Computed values

compound  system  method  remark  result
near-interfacial H_i defect in an a-Al2O3/a-InGaZn4O7 stack  3.9 Å from interface 1 in a-Al2O3, bonded to 1 O for q = +1 and to 2 Al for q = -1  DFT (r2SCAN)  one site in one model; one charge is only metastable; the same calculation in HSE06 missed its lab check  ε(+1/0) − E_VBM, a-InGaZn4O7 4.44 eV; ε(+1/-1) − E_VBM, a-InGaZn4O7 2.71 eV
N-decorated O vacancy near the interface of amorphous HfO2 on amorphous InGaZn4O7  2.7 angstroms inside the InGaZn4O7 (amorphous) from interface 1  DFT (r2SCAN)  one site in one model; the glass itself may hold the carrier; includes a wider rearrangement of the stack; the same calculation in HSE06 missed its lab check  ε(+3/+2) − E_VBM, a-InGaZn4O7 0.63 eV; ε(+2/0) − E_VBM, a-InGaZn4O7 0.79 eV